Simulation summary

formula, case, theory, remark, ⁷¹Ga NMR quadrupolar coupling parameter C_Q [MHz]
amorphous Ga-Zn oxide (Ga:Zn = 5:1), "Ga atom (bonded to 5 O; 3.19 Å from the defect) at an O vacancy with one H 2.4 Å away (charge -1; as H on metal; the missing O was bonded to 3 Ga; the metals nearest to the vacant site are Ga at 1.5 Å, Ga at 1.7 Å, Ga at 2.1 Å, Ga at 3.1 Å and Zn at 3.4 Å)", HSE06 on r2SCAN geometries, such values missed their lab check; a learned potential made the glass; metals trap two of the electrons, -14.9
amorphous 3:2:1 indium-gallium-zinc oxide, "Ga atom (bonded to 4 O at 1.85 to 1.88 Å), defect-free, quenched sample 6", r2SCAN with semicore states, such values missed their lab check; a learned potential made the glass, 12.3